DFT results

- tetragonal (P42/nmc) Hf0.5Zr0.5O2 with Ga on 6.25% of the cation sites and P on 6.25% of the cation sites, stress-free, one quasi-random Hf14Zr14Ga2P2O64 cell: hybrid DFT (HSE06) (remark: not checked against measurements; the tetragonal cell is distorted, and is tetragonal only on average) mean optical dielectric constant 4.39
- tetragonal (P42/nmc) ZrO2 with Ca on 6.25% of the cation sites and compensating vacancies on 3.12% of the O sites, clamped to the polar phase's (001) plane at +2% biaxial strain, in its own lowest orientation, one quasi-random Zr30Ca2O62 cell: DFT (r2SCAN) (remark: not checked against measurements; the tetragonal cell is distorted, and is tetragonal only on average) mean optical dielectric constant 4.90
- Pca21 HfO2 with S replacing 6.25% of the anions, Hf32O60S4 cell at its equilibrium lattice parameters: DFT (PBEsol) (remark: not checked against measurements) mean optical dielectric constant 5.62
- tetragonal (P42/nmc) Hf0.75Zr0.25O2 doped with 3.12 at.% Ti (cation basis), zero pressure, one Hf23Zr8TiO64 SQS: r2SCAN+rVV10 (remark: not checked against measurements) mean optical dielectric constant 4.89
- HfO2:(Y,Mo) in the polar Pca2₁ phase, on 12.5% and 6.25% of cation sites respectively, zero pressure, one Hf26Y4Mo2O64 SQS: DFT (PBEsol) (remark: not checked against measurements) mean optical dielectric constant 5.31
- monoclinic P21/c HfO2 co-doped with Ba (6.25%) and Nb (12.5%) on the cation sublattice, zero pressure, one Hf26Nb4Ba2O64 SQS: DFT (r2SCAN) (remark: not checked against measurements) mean optical dielectric constant 4.74
- m-ZrO2 in P21/c co-substituted on the anion sublattice by N (3.12%) and Cl (3.12%), Zr32O60N2Cl2 cell at its equilibrium lattice parameters: hybrid DFT (HSE06) (remark: not checked against measurements) mean optical dielectric constant 4.65
- tetragonal (P42/nmc) HfO2 with Ca on 6.25% of the cation sites and Ta on 12.5% of the cation sites, stress-free, one quasi-random Hf26Ta4Ca2O64 cell: hybrid DFT (HSE06) (remark: not checked against measurements; the tetragonal cell is distorted, and is tetragonal only on average) mean optical dielectric constant 4.37
- m-HfO2 (space group P21/c) with substitutional Sc at 6.25% of cation sites and H at 3.12% of anion sites, zero pressure, one Hf30Sc2O62H2 SQS: DFT (PBEsol) (remark: not checked against measurements) mean optical dielectric constant 4.95
- P42/nmc-phase Hf0.5Zr0.5O2 whose cation sites are 12.5% Eu and whose O sites are 3.12% vacant, the vacancies compensating the dopant, zero pressure, one Hf14Zr14Eu4O62 SQS: r2SCAN+rVV10 (remark: not checked against measurements; the tetragonal cell is distorted, and is tetragonal only on average; nearer to cubic than to tetragonal) mean optical dielectric constant 4.84
- m-ZrO2 (space group P21/c) with substitutional Al at 6.25% of cation sites and H at 3.12% of anion sites, zero pressure, one Zr30Al2O62H2 SQS: DFT (r2SCAN) (remark: not checked against measurements) mean optical dielectric constant 4.77
- P42/nmc-phase ZrO2 whose cation sites are 12.5% Al and whose O sites are 3.12% vacant, the vacancies compensating the dopant, lattice-matched to the polar phase's (111) plane under 0% biaxial strain, own minimum-energy orientation, cation disorder from a single Zr28Al4O62 SQS: r2SCAN+rVV10 (remark: not checked against measurements; the tetragonal cell is distorted, and is tetragonal only on average) mean optical dielectric constant 4.82